Computed values

reaction Al(CH3CH(CH2)CH3)3* → Al(CH3CH(CH2)CH3)2* + CH3CH(CH2)CH3* on Al-terminated θ-CuAl2(001) by r2SCAN+rVV10//rev-vdW-DF2 (remark: the same calculation in rev-vdW-DF2 missed its lab check; no saddle, as the path falls straight to the products) → energy of the proposed path's top above the adsorbed reactant 0.19 eV
reaction AlH2(Cp)* → AlH(Cp)* + H* on Al/Cu-terminated η2-CuAl(001) (axes b < c < a) by optB88-vdW//rev-vdW-DF2 (remark: the same calculation in rev-vdW-DF2 missed its lab check; no saddle was found on the path) → energy of the proposed path's top above the adsorbed reactant 0.37 eV, energy of the proposed path's top relative to the gas-phase reactant -1.82 eV
Si2H6* → SiH3SiH2* + H* step on Si-terminated CoSi2(111) at a PF3 precoverage of 1.8 nm⁻², 1.12 nm² cell by RPBE//rev-vdW-DF2 (remark: the barrier may be far too high, as the top wasn't joined to the reactant; no saddle, as the path falls straight to the products; the reactant is unbound in this method, so this means little) → energy of the proposed path's top above the adsorbed reactant 0.51 eV
reaction Al(N(CH3)2)2(Me-amd)* → Al(N(CH3)2)(Me-amd)* + N(CH3)2* on Al-terminated NiAl(100), Me-amd: N,N'-dimethylacetamidinate by r2SCAN+rVV10//rev-vdW-DF2 (remark: the same calculation in rev-vdW-DF2 missed its lab check; the barrier may be far too high, as the path may not begin at the reactant's lowest pose; no saddle, as the path falls straight to the products) → energy of the proposed path's top above the adsorbed reactant 0.93 eV, energy of the proposed path's top relative to the gas-phase reactant -3.44 eV
reaction Mo(N(CH3)2)4* → Mo(N(CH3)2)3* + N(CH3)2* on Si-terminated tetragonal MoSi2(112) by RPBE//rev-vdW-DF2 (remark: the barrier may be far too high, as the path may not begin at the reactant's lowest pose; no saddle, as the path falls straight to the products; further bonds break past the saddle) → energy of the proposed path's top above the adsorbed reactant 0.40 eV, energy of the proposed path's top relative to the gas-phase reactant 0.11 eV
loss of one O atom from adsorbed O3 to the Rh(211) surface, leaving O2* and O*, at an oxygen precoverage of 7.5 atoms per nm², 1.07 nm² cell by rev-vdW-DF2 (remark: this method missed its lab check on clean surfaces' barriers; a stray imaginary mode, so a lower structure may lie near; an adsorbed state may be short-lived; it may split as it lands; the layer rearranges into a higher form than its reference, and a lower one may exist; no saddle, as the path falls straight to the products; the top lies below the separated reactants or products) → energy of the proposed path's top above the adsorbed reactant -0.03 eV
the reaction Si2H6* → 2 SiH3* on Si-terminated NbSi2(10-12) precovered with 5.2 I per nm², 1.53 nm² cell by optB88-vdW//rev-vdW-DF2 (remark: the same calculation in rev-vdW-DF2 missed its lab check on clean surfaces' barriers; the surface itself rearranges; an adsorbed state may be short-lived; the layer rearranges into a higher form than its reference, and a lower one may exist; no saddle, and the path may rise further) → energy of the proposed path's top above the adsorbed reactant 1.67 eV
reaction MoH2Cp2* → MoH2(Cp)* + (Cp)* on Mo(111) by rev-vdW-DF2 (remark: this method missed its lab check; an adsorbate's ring lies on the surface, and has nearly left its metal; the barrier may be far too high, as the path may not begin at the reactant's lowest pose; it probably has a faster way to split; no saddle, as the path falls straight to the products) → energy of the proposed path's top above the adsorbed reactant 1.34 eV